DFT results

Compound & Space group & Theory & Net magnetic moment [μB/atom] \\
\hline
Fr$_{2}$KMoCl$_{6}$ & Fm$\bar{3}$m, no. 225 & r²SCAN+U+rVV10 & 0.00 \\